DFT results

DFT-HSE06 run on K2UO4 (I4/mmm, no. 139), (001) face, thickness t = 6.6 Å finished: electron affinity = 0.7 eV
r2SCAN+D3(BJ) run on MgLa2ZrO6 (P2_1/c, no. 14), (010) face, thickness t = 5.8 Å finished: electron affinity = 1.7 eV
DFT-PBEsol run on GaSiO3 (P-31m, no. 162), (11-20) face, thickness t = 9.4 Å finished: electron affinity = 4.2 eV
DFT-HSE06 run on GdInO3 (Pnma, no. 62), (100) face, thickness t = 8.8 Å finished: electron affinity = 3.4 eV
HSE06+D3 run on Mo4S5Se2Te (Pm, no. 6), 2D sheet, number of layers: 1 (remark: doubtful) finished: electron affinity = 3.5 eV
vdW-DF3-opt1 run on Cs3AuO (P6_3/mmc, no. 194), (10-10) face, thickness t = 20.1 Å finished: electron affinity = 1.8 eV
DFT-r2SCAN run on Ca2NbN3 (C2/c), (001) surface, 7.9 Å film finished: electron affinity = 1.6 eV
HSE06+D3 run on HRhS2 (Pmn2_1, no. 31), 2D sheet, number of layers: 1 finished: electron affinity = 4.4 eV
HSEsol run on Sc2Te3 (R-3, no. 148), (11-20) face, thickness t = 7.0 Å finished: electron affinity = 4.4 eV
DFT-r2SCAN run on LaRhAsF (P4/nmm, no. 129), (101) face, thickness t = 3.6 Å finished: electron affinity = 3.7 eV
rev-vdW-DF2 run on N2SI2 (P21/c), sheet, 1 layer finished: electron affinity = 4.1 eV
DFT (LDA) run on ZrSnS4 (Pmc2_1, no. 26), 2D sheet, number of layers: 1 finished: electron affinity = 6.5 eV
r2SCAN+D3(BJ) run on NaAuC2 (P4/mmm), (110) surface, 13.1 Å film finished: electron affinity = 4.1 eV
DFT-r2SCAN run on K5H4F (Immm, no. 71), (100) face, thickness t = 5.9 Å finished: electron affinity = 0.5 eV
HISS run on bowieite (Rh2S3), (010) face, thickness t = 8.9 Å finished: electron affinity = 5.5 eV
DFT-r2SCAN run on orthorhombic antiperovskite Sr3SiO, (100) face, thickness t = 14.1 Å finished: electron affinity = 1.6 eV
DFT-HSE06 run on TiCrCl6, 2D sheet finished: electron affinity = 4.6 eV
PBEsol+D3(BJ) run on SrCa4S5 (C2/m), (100) surface, 11.6 Å film finished: electron affinity = 3.1 eV
r2SCAN+rVV10 run on KNa2VO4 (I-42m, no. 121), (100) face, thickness t = 5.7 Å finished: electron affinity = 2.2 eV
DFT-PBEsol run on BaAuSbSe3 (P2_1/m, no. 11), (010) face, thickness t = 8.1 Å finished: electron affinity = 3.8 eV
DFT-r2SCAN run on Y3Sc2AlN6 (C2/m, no. 12), (010) face, thickness t = 9.8 Å finished: electron affinity = 1.7 eV
r2SCAN+D4 run on CsCaInBr6 (P312, no. 149), (11-20) face, thickness t = 3.6 Å finished: electron affinity = 3.4 eV
HSEsol run on Al2Se3, slab cut parallel to the (110) plane, roughly 7 angstroms thick finished: electron affinity = 3.8 eV
OFR2 run on YAgS2, slab cut parallel to the (001) plane, thickness ≈ 12 Å, indices referred to the ordered cell, Te substituted for the outermost S finished: electron affinity = 3.8 eV
DFT-HSE06 run on Cs2S (Pnma), (010) surface, 13.2 Å film finished: electron affinity = 0.9 eV
r2SCAN+D3(BJ) run on In6Ga2TeSe7, 2D sheet (remark: doubtful) finished: electron affinity = 4.0 eV
GAM run on GaAl3N2P2 (P3m1, no. 156), (11-20) face, thickness t = 5.2 Å finished: electron affinity = 3.9 eV
HISS+SOC run on BaAgSbSe3 (P2_1/m, no. 11), (010) face, thickness t = 4.2 Å finished: electron affinity = 2.8 eV
DFT-HSE06 run on Pb2CdSeTe2 (P3m1, no. 156), (11-20) face, thickness t = 8.7 Å finished: electron affinity = 3.7 eV
r2SCAN+D3(BJ) run on ZnVO3 (Pnma, no. 62), (100) face, thickness t = 5.1 Å finished: electron affinity = 4.1 eV
HISS run on Mg2CdHgTe4 (P3m1, no. 156), (11-20) face, thickness t = 6.9 Å finished: electron affinity = 3.3 eV
DFT-HSE06 run on Cr2TeO6, slab cut parallel to the (001) plane, t ≈ 9 Å, outermost O atoms replaced with S finished: electron affinity = 6.0 eV